- K2NaGaAs2 (Ibam): r²SCAN+rVV10 phonon free energy at 50 K 24 meV atom⁻¹, phonon free energy at 100 K 19 meV atom⁻¹, phonon free energy at 200 K -4 meV atom⁻¹, phonon free energy at 298 K -38 meV atom⁻¹, phonon free energy at 600 K -187 meV atom⁻¹, phonon free energy at 1000 K -445 meV atom⁻¹
- rubidium chromium oxide Rb2Cr2O7 (C2/c, No. 15): r2SCAN phonon free energy at 50 K 67 meV atom⁻¹, phonon free energy at 100 K 63 meV atom⁻¹, phonon free energy at 200 K 46 meV atom⁻¹, phonon free energy at 298 K 21 meV atom⁻¹, phonon free energy at 600 K -91 meV atom⁻¹, phonon free energy at 1000 K -293 meV atom⁻¹
- thallium lead zirconium sulfide Tl2PbZrS4 (C2/c, No. 15): r²SCAN+rVV10 phonon free energy at 50 K 24 meV atom⁻¹, phonon free energy at 100 K 17 meV atom⁻¹, phonon free energy at 200 K -10 meV atom⁻¹, phonon free energy at 298 K -48 meV atom⁻¹, phonon free energy at 600 K -209 meV atom⁻¹, phonon free energy at 1000 K -481 meV atom⁻¹
- Sr2P2TeO9 (P-1, No. 2): r2SCAN phonon free energy at 50 K 80 meV atom⁻¹, phonon free energy at 100 K 78 meV atom⁻¹, phonon free energy at 200 K 68 meV atom⁻¹, phonon free energy at 298 K 50 meV atom⁻¹, phonon free energy at 600 K -36 meV atom⁻¹, phonon free energy at 1000 K -203 meV atom⁻¹
- FeC6H2O4N2·2H2O (P-1, No. 2): r²SCAN+rVV10 phonon free energy at 50 K 177 meV atom⁻¹, phonon free energy at 100 K 176 meV atom⁻¹, phonon free energy at 200 K 170 meV atom⁻¹, phonon free energy at 298 K 160 meV atom⁻¹, phonon free energy at 600 K 107 meV atom⁻¹, phonon free energy at 1000 K -4 meV atom⁻¹
- FeSeS (P21/c, No. 14): r2SCAN phonon free energy at 50 K 50 meV atom⁻¹, phonon free energy at 100 K 49 meV atom⁻¹, phonon free energy at 200 K 39 meV atom⁻¹, phonon free energy at 298 K 21 meV atom⁻¹, phonon free energy at 600 K -74 meV atom⁻¹, phonon free energy at 1000 K -259 meV atom⁻¹
- X1-Nd2SiO5: r2SCAN phonon free energy at 50 K 73 meV atom⁻¹, phonon free energy at 100 K 71 meV atom⁻¹, phonon free energy at 200 K 61 meV atom⁻¹, phonon free energy at 298 K 45 meV atom⁻¹, phonon free energy at 600 K -41 meV atom⁻¹, phonon free energy at 1000 K -210 meV atom⁻¹
- AlPS4 (P-42c, No. 112): r²SCAN+rVV10 phonon free energy at 50 K 54 meV atom⁻¹, phonon free energy at 100 K 50 meV atom⁻¹, phonon free energy at 200 K 36 meV atom⁻¹, phonon free energy at 298 K 13 meV atom⁻¹, phonon free energy at 600 K -94 meV atom⁻¹, phonon free energy at 1000 K -294 meV atom⁻¹
- GeB4O7 (Pmn21): r2SCAN phonon free energy at 50 K 120 meV atom⁻¹, phonon free energy at 100 K 119 meV atom⁻¹, phonon free energy at 200 K 116 meV atom⁻¹, phonon free energy at 298 K 108 meV atom⁻¹, phonon free energy at 600 K 59 meV atom⁻¹, phonon free energy at 1000 K -53 meV atom⁻¹
- Y3GaS6 (Cmc21): r2SCAN phonon free energy at 50 K 38 meV atom⁻¹, phonon free energy at 100 K 35 meV atom⁻¹, phonon free energy at 200 K 20 meV atom⁻¹, phonon free energy at 298 K -6 meV atom⁻¹, phonon free energy at 600 K -126 meV atom⁻¹, phonon free energy at 1000 K -343 meV atom⁻¹
- calcium bismuth telluride Ca3Bi2Te6 (R-3m, No. 166): r²SCAN+rVV10 phonon free energy at 50 K 18 meV atom⁻¹, phonon free energy at 100 K 11 meV atom⁻¹, phonon free energy at 200 K -18 meV atom⁻¹, phonon free energy at 298 K -59 meV atom⁻¹, phonon free energy at 600 K -228 meV atom⁻¹, phonon free energy at 1000 K -513 meV atom⁻¹
- Ba3Te2O9 (P63/mmc, No. 194): r2SCAN phonon free energy at 50 K 59 meV atom⁻¹, phonon free energy at 100 K 57 meV atom⁻¹, phonon free energy at 200 K 44 meV atom⁻¹, phonon free energy at 298 K 22 meV atom⁻¹, phonon free energy at 600 K -79 meV atom⁻¹, phonon free energy at 1000 K -270 meV atom⁻¹
- melilite-type Pr2Be2GeO7: r2SCAN phonon free energy at 50 K 80 meV atom⁻¹, phonon free energy at 100 K 79 meV atom⁻¹, phonon free energy at 200 K 71 meV atom⁻¹, phonon free energy at 298 K 58 meV atom⁻¹, phonon free energy at 600 K -18 meV atom⁻¹, phonon free energy at 1000 K -171 meV atom⁻¹
- intermetallic Nb2Co2AlBi (I-42d, No. 122): r2SCAN phonon free energy at 50 K 39 meV atom⁻¹, phonon free energy at 100 K 36 meV atom⁻¹, phonon free energy at 200 K 22 meV atom⁻¹, phonon free energy at 298 K -2 meV atom⁻¹, phonon free energy at 600 K -118 meV atom⁻¹, phonon free energy at 1000 K -331 meV atom⁻¹
- Ba3TeSe2 (P-3m1, No. 164): r²SCAN+rVV10 phonon free energy at 50 K 16 meV atom⁻¹, phonon free energy at 100 K 8 meV atom⁻¹, phonon free energy at 200 K -23 meV atom⁻¹, phonon free energy at 298 K -66 meV atom⁻¹, phonon free energy at 600 K -242 meV atom⁻¹, phonon free energy at 1000 K -535 meV atom⁻¹
- neodymium tantalum oxide NdTa7O19 (P-6c2, No. 188): r2SCAN phonon free energy at 50 K 70 meV atom⁻¹, phonon free energy at 100 K 68 meV atom⁻¹, phonon free energy at 200 K 59 meV atom⁻¹, phonon free energy at 298 K 42 meV atom⁻¹, phonon free energy at 600 K -44 meV atom⁻¹, phonon free energy at 1000 K -214 meV atom⁻¹
- alpha-BeH2: r2SCAN phonon free energy at 50 K 184 meV atom⁻¹, phonon free energy at 100 K 184 meV atom⁻¹, phonon free energy at 200 K 182 meV atom⁻¹, phonon free energy at 298 K 176 meV atom⁻¹, phonon free energy at 600 K 140 meV atom⁻¹, phonon free energy at 1000 K 54 meV atom⁻¹
- cobalt sulfide CoS (C2/m, No. 12): r²SCAN+rVV10 phonon free energy at 50 K 43 meV atom⁻¹, phonon free energy at 100 K 41 meV atom⁻¹, phonon free energy at 200 K 27 meV atom⁻¹, phonon free energy at 298 K 3 meV atom⁻¹, phonon free energy at 600 K -110 meV atom⁻¹, phonon free energy at 1000 K -317 meV atom⁻¹
- Sr2Bi2Se5 (P-3m1): r²SCAN+rVV10 phonon free energy at 50 K 19 meV atom⁻¹, phonon free energy at 100 K 13 meV atom⁻¹, phonon free energy at 200 K -15 meV atom⁻¹, phonon free energy at 298 K -54 meV atom⁻¹, phonon free energy at 600 K -220 meV atom⁻¹, phonon free energy at 1000 K -499 meV atom⁻¹
- potassium aluminum bromide KAl2Br7 (P21/c, No. 14): r²SCAN+rVV10 phonon free energy at 50 K 25 meV atom⁻¹, phonon free energy at 100 K 16 meV atom⁻¹, phonon free energy at 200 K -14 meV atom⁻¹, phonon free energy at 298 K -55 meV atom⁻¹, phonon free energy at 600 K -223 meV atom⁻¹, phonon free energy at 1000 K -505 meV atom⁻¹
- half-Heusler HfNiSi: r2SCAN phonon free energy at 50 K 42 meV atom⁻¹, phonon free energy at 100 K 40 meV atom⁻¹, phonon free energy at 200 K 26 meV atom⁻¹, phonon free energy at 298 K 4 meV atom⁻¹, phonon free energy at 600 K -108 meV atom⁻¹, phonon free energy at 1000 K -314 meV atom⁻¹
- Al3Sn(BO3)4 (R32, No. 155): r2SCAN phonon free energy at 50 K 106 meV atom⁻¹, phonon free energy at 100 K 106 meV atom⁻¹, phonon free energy at 200 K 101 meV atom⁻¹, phonon free energy at 298 K 91 meV atom⁻¹, phonon free energy at 600 K 33 meV atom⁻¹, phonon free energy at 1000 K -95 meV atom⁻¹
- intermetallic YCu4Al8 (I4/mmm, No. 139): r2SCAN phonon free energy at 50 K 41 meV atom⁻¹, phonon free energy at 100 K 39 meV atom⁻¹, phonon free energy at 200 K 25 meV atom⁻¹, phonon free energy at 298 K 2 meV atom⁻¹, phonon free energy at 600 K -110 meV atom⁻¹, phonon free energy at 1000 K -317 meV atom⁻¹
- Na3AuS2 (R-3c): r2SCAN phonon free energy at 50 K 29 meV atom⁻¹, phonon free energy at 100 K 25 meV atom⁻¹, phonon free energy at 200 K 4 meV atom⁻¹, phonon free energy at 298 K -28 meV atom⁻¹, phonon free energy at 600 K -168 meV atom⁻¹, phonon free energy at 1000 K -413 meV atom⁻¹